Calculated properties

Formula, Symmetry, System, Method, Remark, Result
gas-phase reaction Ru(EtCp)(dmpd) → Ru(dmpd) + EtCp, -, "dmpd: 2,4-dimethylpentadienyl", r²SCAN-D4//PBE0-D3(BJ), not checked against measurements, enthalpy of reaction at 298 K 489.7 kJ mol⁻¹
"gallium zinc oxide (amorphous, 1 Ga per 2 Zn)", -, "Zn atom (bonded to 4 O; 3.54 Å from the defect) at interstitial H (charge +1; as a hydroxyl; nearest metals Zn at 2.3 Å, Ga at 2.4 Å, Ga at 2.8 Å, Zn at 3.0 Å and Zn at 3.1 Å)", r2SCAN, "not checked against measurements; a learned potential made the glass; includes a lasting rearrangement of the glass; without the cell's charged background, about 0.2 eV higher per unit of positive charge; with the core hole its sign may differ", "ΔEB(Zn 1s, initial state) with respect to the pristine-film Zn average -0.34 eV; initial-state Zn 1s core-level binding energy shift relative to the same atom in the defect-free structure -0.02 eV"
amorphous MoO3 with 4.1 OH per nm² (a model of molybdenum's native oxide), -, "reaction [C4H9S]* + MoO2Cl2 → Cl* + [C4H9S]MoO2Cl at a full inhibitor layer of butanethiol (bound by BuSH + OH* → C4H9S* + H2O; 4.1 per nm²), less one molecule per cell,, 1.46 nm² cell", optB88-vdW//r²SCAN+rVV10, "not checked against measurements; from a constrained structure, not a true saddle; one patch of a glass that a learned potential made", ETS − E(separated reactants) 0.12 eV; activation energy Ea referenced to the adsorbed state 1.19 eV
gaseous IrClBr3⁻, -, "triplet, anion of: tribromochloroiridium", r²SCAN-D4//ωB97X-D3(BJ), "the singlet is spin-contaminated, so the true gap is probably about twice this", "singlet–triplet splitting ΔEST (singlet minus triplet, no ZPE) 0.22 eV"
wurtzite AlN with Ga on 8.33% of the cation sites, -, "stress-free, one quasi-random Al44Ga4N48 cell, single domain", PBEsol, not checked against measurements, "piezoelectric constant e33 1.49 C/m2; piezoelectric constant e31 -0.62 C/m2; piezoelectric constant e15 -0.35 C/m2; effective piezoelectric stress coefficient e31,f of a clamped film -1.05 C/m2"
"indium zinc oxide (amorphous, 1 In per 5 Zn)", -, "In atom (with a share of the trapped electrons; neighbours O at 2.17, 2.22 and 2.27 Å; nearest metal Zn at 2.80 Å; 4.38 Å from the defect) at interstitial H (charge -1; as a hydroxyl; nearest metals Zn at 2.4 Å, Zn at 2.4 Å, Zn at 2.6 Å, Zn at 2.8 Å and Zn at 2.9 Å)", r2SCAN, "not checked against measurements; a learned potential made the glass; it may ionize in a larger cell; metals trap two of the electrons, and in HSE06 such forms are almost never as stable as charge +1; includes a lasting rearrangement of the glass; without the cell's charged background, about 0.2 eV higher per unit of positive charge; with the core hole its sign may differ", "ΔEB(In 1s, initial state) with respect to the pristine-film In average 0.21 eV; initial-state In 1s core-level binding energy shift relative to the same atom in the defect-free structure 0.07 eV"
Hf0.5Zr0.5O2 in the monoclinic P21/c phase with cation-site fractions of 6.25% Al and 6.25% Ga and a compensating O-site vacancy fraction of 3.12%, -, "zero pressure, one Hf14Zr14Al2Ga2O62 SQS", r²SCAN+rVV10, not checked against measurements, mean high-frequency relative permittivity 4.56
monoclinic HfO2, "P2_1/c, #14", "interstitial iron atom (Fe(i)), q = +3, S = 3/2, without phonon–carrier scattering, orientational average", r²SCAN + T-matrix and Boltzmann transport, this method missed its lab check on dopants that give free carriers; the defect's scattering is probably a little low; leaves out scattering by the defect's spin or reorientation; the host's anharmonic force constants fit less well than usual, "lattice thermal conductivity κL (300 K, 1e17 defects/cm³) 13.0 W m⁻¹ K⁻¹; lattice thermal conductivity at 300 K for a defect concentration of 1 × 10¹⁸ cm⁻³ 13.0 W m⁻¹ K⁻¹; kL (300 K, defect conc. 1e19 cm⁻³) 12.6 W m⁻¹ K⁻¹; phonon thermal conductivity at 300 K and a defect density of 1 × 10²⁰ cm⁻³ 10.2 W m⁻¹ K⁻¹; lattice part of the thermal conductivity at 300 K with 1 × 10²¹ defects per cm³ 5.25 W m⁻¹ K⁻¹"
monoclinic ZrO2, P21/c, "As on Zr's site, charge 0, spin 1/2, about C1 symmetry, nucleus: O with 1 As at 2.15 Å and 3 Zr at 2.18 to 2.33 Å, 2.15 Å from the atom with the most spin", HSE06, this charge is never the stable one, Np↑ − Np↓ in the atom's PAW sphere 0.146 electrons
gaseous Mo(PH3), -, name: (phosphine)molybdenum, ωB97M-V//ωB97X-D3(BJ), "a species has a lower, rearranged form", cation energy change on optimisation from the neutral molecule's geometry -0.07 eV
amorphous SiO2 surface bearing 4.1 OH groups per nm², -, "reaction [C4H7O2]* + MoO2Cl2 → Cl* + [C4H7O2]MoO2Cl at a full inhibitor layer of butanoic acid (bound by nPrCOOH + OH* → C4H7O2* + H2O; 3.4 per nm²), supercell area 1.45 nm², p_gas = 10 Pa", transition-state theory on optB88-vdW//r²SCAN+rVV10, not checked against measurements; one patch of a glass that a learned potential made; the slab has a lower form; with estimated vibrations, "log10 of the net rate per site in s⁻¹ at 250 °C, ignoring competing reactions -10.3; log10 of the net rate per site in s⁻¹ at 400 °C, ignoring competing reactions -8.2; log10 of the net rate per site in s⁻¹ at 550 °C, ignoring competing reactions -6.8"
"β-Si3N4(0001) (NH2: 6.0/nm², NH: 6.0/nm²)", -, "reaction N-SiH2(NEt2)* + NH2 → N-SiH(NEt2)* + NH3 (hydrogen abstraction by a radical; following N-H* + SiH2(NEt2)2 → N-SiH2(NEt2)* + HNEt2; the grafted Si is bonded to one NH of the surface), simulation box cross-sectional area: 1.50 nm2", r²SCAN+rVV10, not checked against measurements, "forward barrier from the adsorbed state 0.02 eV; relative energy of the TS (separated reactants = 0) -0.24 eV; reverse activation barrier Ea,r with respect to the adsorbed products 0.93 eV; overall energy barrier including desorption (largest rise from any state to a subsequent one) 0.33 eV"
transition state for the gas-phase ligand-exchange reaction InF3 + BH3 → InHF2 + BH2F, -, "singlet PES, step 2/2", ωB97X-D3(BJ), -, absolute frequency of the imaginary mode 128 cm-1; r_In–B (extra reactant–reactant bond) 2.68 Å; In-B MBO (additional reactant–reactant bond) 0.19; Σq_Hirshfeld (atoms of reactant 1) 0.01 e
O vacancy in the near-interface region of SiO2 on polar-face 4H-SiC, -, "depth 0.9 Å in a-SiO2 from interface 1, on Si-face 4H-SiC (0001), site with 2 Si bonds", HISS, one site in one model; the same calculation in HSE06 missed its lab check, E(+2/0) − EV in terms of the 4H-SiC valence band edge 0.67 eV
Ga-terminated GaAs(001) capped with HfO2, -, mean line of the regular O atoms inside the amorphous HfO2 in a stack, PBEsol ΔSCF on HSE06 geometries, one small model of the interface, "O 1s core-level energy below the GaAs valence band maximum, with one-point calibration to experiment 530.21 eV"
the gas-phase reaction SnF4(OMe2) → SnF4 + Me2O, -, -, a collision-limit estimate on r²SCAN-D4//PBE0-D3(BJ), not checked against measurements, "upper-bound log10 k(p→∞) at 200 °C, with k in s⁻¹ 7.8; upper-bound log10 k(p→∞) at 300 °C, with k in s⁻¹ 9.5; upper-bound log10 k(p→∞) at 400 °C, with k in s⁻¹ 10.7"